Computed values

1. transition state of the gas-phase ligand exchange WCl6 + Al(N(CH3)2)3 → W(N(CH3)2)Cl5 + Al(N(CH3)2)2Cl, step 1 of 2 on the singlet surface: ωB97X-V absolute frequency of the imaginary mode 87 cm-1, Hirshfeld charge of the first reactant fragment 0.17 e
2. TS of the protolysis SiH3N(CH3)2(g) + HBr(g) → SiH2BrN(CH3)2(g) + H2(g), via the spin-singlet route: ωB97X-D3(BJ) absolute frequency of the imaginary mode 583 cm-1, additional inter-reactant Si–H bond distance 1.85 Å, Si–H Mayer BO (additional inter-reactant bond) 0.20, Hirshfeld charge of the first reactant fragment 0.30 e
3. TS of the protolysis RhClF5(g) + HCl(g) → RhCl2F4(g) + HF(g), quartet pathway: ωB97X-D3(BJ) absolute frequency of the imaginary mode 156 cm-1, Cl···Cl separation in the additional bonding interaction between the two reactants 2.51 Å, Cl-Cl Mayer index, additional bond between the reaction partners 0.44, Hirshfeld charge of the first reactant fragment -0.09 e, summed atomic spin populations Σρ_spin of the reactant 1 fragment 2.39
4. transition state of the gas-phase abstraction Nb(N(CH3)2)5 + CH3 → Nb(CH3NCH2)(N(CH3)2)4 + CH4, doublet-state reaction: ωB97X-D3(BJ) absolute frequency of the imaginary mode 1378 cm-1, Hirshfeld charge of the first reactant fragment 0.06 e, summed atomic spin populations Σρ_spin of the reactant 1 fragment 0.43
5. TS of the protolysis WCl4F(g) + HF(g) → WCl3F2(g) + HCl(g), doublet-state reaction: ωB97X-D3(BJ) absolute frequency of the imaginary mode 623 cm-1, Hirshfeld charge of the first reactant fragment 0.05 e, summed atomic spin populations Σρ_spin of the reactant 1 fragment 0.97
6. transition-state structure of the silylation Sn(N(CH3)2)4 + SiH4 = Sn(N(CH3)2)3(SiH3) + HN(CH3)2 in the gas phase, via the spin-singlet route: ωB97X-D3(BJ) absolute frequency of the imaginary mode 192 cm-1, Hirshfeld charge of the first reactant fragment 0.39 e
7. the transition state of the gas-phase protolysis RuClF4 + HCl → RuCl2F3 + HF, quartet path: ωB97X-D3(BJ) absolute frequency of the imaginary mode 734 cm-1, Hirshfeld charge of the first reactant fragment -0.08 e, summed atomic spin populations Σρ_spin of the reactant 1 fragment 2.97
8. the transition state of the gas-phase oxidative addition IrH(CO)3 + Si2H6 → IrH(SiH3)2(CO)3, singlet path: ωB97X-D3(BJ) absolute frequency of the imaginary mode 177 cm-1, Hirshfeld charge of the first reactant fragment 0.07 e
9. gas-phase silylation TS for HfI4 + SiH2Cl2 → Hf(SiHCl2)I3 + HI, via the spin-singlet route: ωB97X-D3(BJ) absolute frequency of the imaginary mode 404 cm-1, additional inter-reactant Hf–Cl bond distance 2.69 Å, Hf–Cl Mayer BO (additional inter-reactant bond) 0.43, Hirshfeld charge of the first reactant fragment 0.01 e
10. the transition state of the gas-phase ligand exchange Ir(EtCp)(cod) + AlH3 → IrH(cod) + AlH2(EtCp), singlet path, step 1 of 2; cod: 1,5-cyclooctadiene: ωB97X-D3(BJ) absolute frequency of the imaginary mode 329 cm-1, additional inter-reactant Ir–Al bond distance 2.99 Å, Ir–Al Mayer BO (additional inter-reactant bond) 0.19, Hirshfeld charge of the first reactant fragment 0.25 e
11. transition state for the gas-phase ligand-exchange reaction WOF4 + GeH4 → WH(O)F3 + GeH3F, via the spin-singlet route: ωB97X-D3(BJ) absolute frequency of the imaginary mode 277 cm-1, additional inter-reactant W–Ge bond distance 3.13 Å, W–Ge Mayer BO (additional inter-reactant bond) 0.17, Hirshfeld charge of the first reactant fragment -0.18 e
12. transition state of the gas-phase oxidative addition Ru(Me-amd)2(CO) + CH4 → RuH(Me-amd)2(CH3)(CO), singlet path, step 2 of 2; Me-amd: N,N'-dimethylacetamidinate: ωB97X-D3(BJ) absolute frequency of the imaginary mode 116 cm-1, additional inter-reactant C–H bond distance 1.39 Å, C–H Mayer BO (additional inter-reactant bond) 0.41, Hirshfeld charge of the first reactant fragment 0.17 e
13. transition state for the gas-phase ligand-exchange reaction PtCl2(CO)2 + GeH4 → PtHCl(CO)2 + GeH3Cl, step 1 of 2 on the singlet surface: ωB97X-D3(BJ) absolute frequency of the imaginary mode 196 cm-1, additional inter-reactant Pt–Ge bond distance 2.68 Å, Pt–Ge Mayer BO (additional inter-reactant bond) 0.30, Hirshfeld charge of the first reactant fragment -0.07 e
14. transition state of the gas-phase protolysis Sc(acac)3 + HI → Sc(acac)2I + Hacac, singlet path, step 2 of 2; Hacac: acetylacetone (enol), acac: acetylacetonate: ωB97X-D3(BJ) absolute frequency of the imaginary mode 39 cm-1, Hirshfeld charge of the first reactant fragment 0.35 e
15. transition state for the gas-phase ligand-exchange reaction WH3(O)F + SiH4 → WH4(O) + SiH3F, via the spin-singlet route: ωB97X-V absolute frequency of the imaginary mode 316 cm-1, additional inter-reactant W–Si bond distance 3.03 Å, W–Si Mayer BO (additional inter-reactant bond) 0.21, Hirshfeld charge of the first reactant fragment -0.05 e
16. transition state of the gas-phase silylation Ta((CH3)3CN)(N(CH3)2)3 + SiH2Cl2 → Ta((CH3)3CN)(N(CH3)2)2(SiHCl2) + HN(CH3)2, via the spin-singlet route: ωB97X-D3(BJ) absolute frequency of the imaginary mode 685 cm-1, Hirshfeld charge of the first reactant fragment 0.38 e